DFT results

Ni₂Sb₂Te₅ (R-3m, no. 166); r2SCAN+rVV10; magnetic moment 0.00 μB/atom